First-principles data

Q: What does HSE12s give for trigonal Ag2ZnGa2 [P-3m1]?
A: The cell volume per atom is 18.5 Å³ per atom.